First-principles data

Calculations on the gas-phase reaction B(OiPr)3 + HF → BF(OiPr)2 + iPrOH with CCSD(T)//PBE0-D3(BJ) (remark: not checked against measurements; the barrier from the reactants' complex may be much higher) yield an activation enthalpy at 298 K (one step, from separated reactants) of 72.4 kJ/mol. Calculations on bcc Mo Σ5 (001) twist grain boundary containing Nb (1 solute atom per 0.99 nm²) with RPBE (remark: only its sign in r2SCAN was checked against measurements) yield a Rice-Wang change in the work of separation per solute atom (negative if embrittling) (solute left where the cleavage finds it) of 0.02 eV. With r2SCAN+rVV10, we obtain for a shorted thin-film capacitor of wurtzite-structured Ga0.67Sc0.33N(0001) with Ta-terminated TaN(111) as top and bottom electrodes (8 cation planes thick, ordered alloy with zigzag chains of the rarer cation, rock-salt TaN strained to fit the film, single domain, at the interface that the polarization points toward) (remark: not checked against measurements; the electrode is strained by up to 6.5%; an interface reacted; the film reconstructed here) an areal density of contacts from the film's Sc to the electrode's Ta of 10.6 per nm², a shortest length of contacts from the film's Sc to the electrode's Ta of 3.04 Å and a mean length of contacts from the film's Sc to the electrode's Ta of 3.14 Å. Calculations on the ligand redistribution TiCl4(g) + SiH2Cl2(g) → TiHCl3(g) + SiHCl3(g) with CCSD(T)//ωB97X-D3(BJ) (remark: not checked against measurements; part of the path wasn't followed, so the barrier may be higher; its basis overbinds saddles with such heavy atoms, so the barrier is probably too low) yield a transition-state enthalpy at 298 K (relative to the separated reactants, singlet path) of 112.6 kJ/mol.